MoGaB (I4₁/amd, No. 141) by r²SCAN -> net magnetization 0.00 μB/atom